First-principles data

indium(I) selenide (In2Se) [P-3m1, no. 164]
functional: r2SCAN+rVV10
formation energy: -0.39 eV/atom

AsGd2O2 [P-1, no. 2]
functional: r²SCAN
formation energy: -2.89 eV/atom